DFT results

- aqueous-phase reaction of Zn(OH)(OIn(OH)2(H2O))(H2O)2 with HF to give InF(OH)2(H2O) and Zn(OH)2(H2O)2, undissociated molecules at 1 mol/L in pure water, no explicit solvent: ωB97M-V/C-PCM//B3LYP-D4 (remark: checked against only a few measurements) reaction free energy at 25 °C 39.4 kJ mol⁻¹
- the aqueous reaction H2O2 + Si(OH)(OSiH3)3 → Si(OH)(OOH)(OSiH3)2 + SiH3(OH), undissociated molecules at 1 mol/L in pure water, no explicit solvent: DLPNO-CCSD(T)/CBS//B3LYP-D4 plus ωB97M-V/SMD solvation (remark: checked against only a few measurements) reaction free energy at 25 °C 30.0 kJ mol⁻¹
- aq. reaction producing CH3COOH + SiH(GeH3)2(OGeH3) from CH3C(O)OOH + SiH(GeH3)3, undissociated molecules at 1 mol/L in pure water, no explicit solvent: PBE0-D3(BJ)/SMD//B3LYP-D4 (remark: checked against only a few measurements) reaction free energy at 25 °C -387.6 kJ mol⁻¹
- aqueous reaction HF + [B(OH)3(OSiH3)]⁻ → [BF(OH)3]⁻ + SiH3(OH), undissociated molecules at 1 mol/L in pure water, no explicit solvent: ωB97M-V/C-PCM//B3LYP-D4 (remark: ωB97M-V favors borates' fluorination far too much, to judge by measurements; continuum solvation is poor at so high a charge) reaction free energy at 25 °C -48.6 kJ mol⁻¹
- the aqueous reaction H3PO4 + Si(OH)2(OSiH3)2 → Si(OH)2(OSiH3)(OP(O)(OH)2) + SiH3(OH), undissociated molecules at 1 mol/L in pure water, no explicit solvent: PBE0-D3(BJ)/SMD//B3LYP-D4 (remark: checked against only a few measurements) reaction free energy at 25 °C 14.1 kJ mol⁻¹
- the aqueous reaction HCl + Si(OH)3(OSiF3) → SiF3Cl + Si(OH)4, undissociated molecules at 1 mol/L in pure water, no explicit solvent: LC-ωPBE-D3(BJ)/SMD//B3LYP-D4 (remark: checked against only a few measurements) reaction free energy at 25 °C 31.6 kJ mol⁻¹
- aqueous-phase reaction of In(OH)2(NHInF(OH)(H2O))(H2O) with HF to give In(OH)2(NH2)(H2O) and InF2(OH)(H2O), undissociated molecules at 1 mol/L in pure water, no explicit solvent: r²SCAN-D4/SMD//B3LYP-D4 (remark: checked against only a few measurements; the continuum hydrates HF too weakly) reaction free energy at 25 °C -29.7 kJ mol⁻¹
- the aqueous reaction HF + Al(OH)2(NHAl(OH)2(H2O))(H2O) → Al(OH)2(NH2)(H2O) + AlF(OH)2(H2O), undissociated molecules at 1 mol/L in pure water, no explicit solvent: DLPNO-CCSD(T)/CBS//B3LYP-D4 plus ωB97M-V/SMD solvation (remark: checked against only a few measurements; the continuum hydrates HF too weakly) reaction free energy at 25 °C -95.7 kJ mol⁻¹
- aq. reaction producing H2 + Ge(OH)(GeH3)2(SiH3) from H2O + GeH(GeH3)2(SiH3), undissociated molecules at 1 mol/L in pure water, no explicit solvent: PBE0-D3(BJ)/SMD//B3LYP-D4 (remark: checked against only a few measurements) reaction free energy at 25 °C 17.0 kJ mol⁻¹
- aq. reaction producing H2O + GeH(GeH3)2(OGeH3) from H2O2 + GeH(GeH3)3, undissociated molecules at 1 mol/L in pure water, no explicit solvent: LC-ωPBE-D3(BJ)/SMD//B3LYP-D4 (remark: checked against only a few measurements) reaction free energy at 25 °C -333.2 kJ mol⁻¹
- aqueous reaction HF + Si(OH)3(OSiF2(OSi(OH)3)) → Si(OH)4 + Si(OH)3(OSiF3), undissociated molecules at 1 mol/L in pure water, no explicit solvent: r²SCAN-D4/SMD//B3LYP-D4 (remark: checked against only a few measurements; the continuum hydrates HF too weakly) reaction free energy at 25 °C -18.5 kJ mol⁻¹
- the aqueous reaction HCl + Sc(OH)2(OScF(OH)(H2O))(H2O) → ScFCl(OH)(H2O) + Sc(OH)3(H2O), undissociated molecules at 1 mol/L in pure water, no explicit solvent: DLPNO-CCSD(T)/CBS//B3LYP-D4 plus ωB97M-V/SMD solvation (remark: checked against only a few measurements) reaction free energy at 25 °C -27.5 kJ mol⁻¹
- the aqueous reaction HF + Si(OH)3(OB(OH)2) → B(OH)3 + SiF(OH)3, undissociated molecules at 1 mol/L in pure water, no explicit solvent: PBE0-D3(BJ)/SMD//B3LYP-D4 (remark: ωB97M-V favors borates' fluorination far too much, to judge by measurements; the continuum hydrates HF too weakly) reaction free energy at 25 °C -44.4 kJ mol⁻¹
- aq. reaction producing SiHF3 + H2 from HF + SiH2F2, undissociated molecules at 1 mol/L in pure water, no explicit solvent: r²SCAN-D4/SMD//B3LYP-D4 (remark: checked against only a few measurements; the continuum hydrates HF too weakly) reaction free energy at 25 °C -126.5 kJ mol⁻¹
- reaction of P(O)(OH)2(OB(OH)2) with H2O in water to yield H3PO4 and B(OH)3, undissociated molecules at 1 mol/L in pure water, no explicit solvent: PBE0-D3(BJ)/SMD//B3LYP-D4 (remark: checked against only a few measurements) reaction free energy at 25 °C -18.7 kJ mol⁻¹
- reaction of Sn(OH)2(CH3)(OSn(OH)2(CH3)) with CH3COOH in water to give Sn(OH)2(CH3)(OC(O)(CH3)) and Sn(OH)3(CH3), undissociated molecules at 1 mol/L in pure water, no explicit solvent: ωB97M-V/C-PCM//B3LYP-D4 (remark: checked against only a few measurements) reaction free energy at 25 °C -13.6 kJ mol⁻¹
- aqueous reaction HF + H4O7Si4 (SMILES O[Si]12O[SiH]3O[SiH](O[SiH](O3)O1)O2) → H5FO7Si4 (SMILES O[SiH]1O[SiH]2O[SiH](O1)O[Si](O)(F)O2), undissociated molecules at 1 mol/L in pure water, no explicit solvent: PBE0-D3(BJ)/SMD//B3LYP-D4 (remark: checked against only a few measurements; the continuum hydrates HF too weakly) reaction free energy at 25 °C -79.7 kJ mol⁻¹
- aq. reaction producing SiH2F(OH) + SiH(GeH3)(SiH3)2 from HF + Si(GeH3)(SiH3)2(SiH2OH), undissociated molecules at 1 mol/L in pure water, no explicit solvent: r²SCAN-D4/SMD//B3LYP-D4 (remark: checked against only a few measurements; the continuum hydrates HF too weakly) reaction free energy at 25 °C -131.1 kJ mol⁻¹
- aq. reaction producing CH3CH2OH + Si(OH)(CH3)3 from Si(CH3)3(OCH2CH3) + H2O, undissociated molecules at 1 mol/L in pure water, no explicit solvent: DLPNO-CCSD(T)/CBS//B3LYP-D4 plus ωB97M-V/SMD solvation (remark: checked against only a few measurements) reaction free energy at 25 °C -7.7 kJ mol⁻¹
- the aqueous reaction HCl + Ge(OH)3(OGeF(OH)2) → GeFCl(OH)2 + Ge(OH)4, undissociated molecules at 1 mol/L in pure water, no explicit solvent: PBE0-D3(BJ)/SMD//B3LYP-D4 (remark: checked against only a few measurements) reaction free energy at 25 °C -33.9 kJ mol⁻¹
- reaction of Hf(OH)3(OAl(OH)2(H2O)) with H2O in water to yield Al(OH)3(H2O) and Hf(OH)4, undissociated molecules at 1 mol/L in pure water, no explicit solvent: ωB97M-V/SMD//B3LYP-D4 (remark: checked against only a few measurements) reaction free energy at 25 °C 12.1 kJ mol⁻¹, electronic reaction energy ΔE 45.6 kJ mol⁻¹
- aq. reaction producing CH3COOH + Si(OH)3(SiH3) from CH3C(O)OOH + SiH(OH)2(SiH3), undissociated molecules at 1 mol/L in pure water, no explicit solvent: ωB97M-V/C-PCM//B3LYP-D4 (remark: checked against only a few measurements) reaction free energy at 25 °C -447.5 kJ mol⁻¹
- reaction of Hf(OH)3(OHf(OH)3) with HF in water to yield HfF(OH)3 and Hf(OH)4, undissociated molecules at 1 mol/L in pure water, no explicit solvent: PBE0-D3(BJ)/SMD//B3LYP-D4 (remark: checked against only a few measurements; the continuum hydrates HF too weakly) reaction free energy at 25 °C -47.3 kJ mol⁻¹
- the aqueous reaction Cl2 + SiF2(SiH3)2 → SiF2Cl(SiH3) + SiH3Cl, undissociated molecules at 1 mol/L in pure water, no explicit solvent: DLPNO-CCSD(T)/CBS//B3LYP-D4 plus ωB97M-V/SMD solvation (remark: checked against only a few measurements) reaction free energy at 25 °C -385.8 kJ mol⁻¹
- reaction of Si(OH)3(OAl(OH)2(H2O)) with H2O2 in water to yield Al(OH)2(OOH)(H2O) and Si(OH)4, undissociated molecules at 1 mol/L in pure water, no explicit solvent: ωB97M-V/C-PCM//B3LYP-D4 (remark: checked against only a few measurements) reaction free energy at 25 °C 38.5 kJ mol⁻¹
- aqueous conversion of Si(NH2)(NHSiH3)3 and H3PO4 into SiH3(NH2) and Si(NH2)(NHSiH3)2(OP(O)(OH)2), undissociated molecules at 1 mol/L in pure water, no explicit solvent: PBE0-D3(BJ)/SMD//B3LYP-D4 (remark: checked against only a few measurements) reaction free energy at 25 °C -60.3 kJ mol⁻¹
- the aqueous reaction H2O + Si(OH)(AsH2)(SiH3)2 → Si(OH)2(AsH2)(SiH3) + SiH4, undissociated molecules at 1 mol/L in pure water, no explicit solvent: LC-ωPBE-D3(BJ)/SMD//B3LYP-D4 (remark: checked against only a few measurements) reaction free energy at 25 °C -91.2 kJ mol⁻¹
- aqueous [Al(OH)3(NH2)]⁻ → [Al(OH)4]⁻ conversion by H2O with release of NH3, undissociated molecules at 1 mol/L in pure water, no explicit solvent: LC-ωPBE-D3(BJ)/SMD//B3LYP-D4 (remark: checked against only a few measurements) reaction free energy at 25 °C -74.1 kJ mol⁻¹
- the aqueous reaction NH3 + Sn(OH)3(OSn(OH)3) → Sn(OH)3(NH2) + Sn(OH)4, undissociated molecules at 1 mol/L in pure water, no explicit solvent: DLPNO-CCSD(T)/CBS//B3LYP-D4 plus ωB97M-V/SMD solvation (remark: checked against only a few measurements) reaction free energy at 25 °C 12.1 kJ mol⁻¹
- aq. reaction producing HCl + GeHCl(GeH3)2 from Cl2 + GeH2(GeH3)2, undissociated molecules at 1 mol/L in pure water, no explicit solvent: ωB97M-V/C-PCM//B3LYP-D4 (remark: checked against only a few measurements) reaction free energy at 25 °C -255.6 kJ mol⁻¹
- aq. reaction producing HCl + Si(OH)2(OSiH3)2 from H2O + SiCl(OH)(OSiH3)2, undissociated molecules at 1 mol/L in pure water, no explicit solvent: LC-ωPBE-D3(BJ)/SMD//B3LYP-D4 (remark: checked against only a few measurements) reaction free energy at 25 °C -10.6 kJ mol⁻¹
- aq. reaction producing CH3COOH + Si(OH)3(OCH3) from CH3C(O)OOH + Si(OH)3(CH3), undissociated molecules at 1 mol/L in pure water, no explicit solvent: LC-ωPBE-D3(BJ)/SMD//B3LYP-D4 (remark: checked against only a few measurements) reaction free energy at 25 °C -329.8 kJ mol⁻¹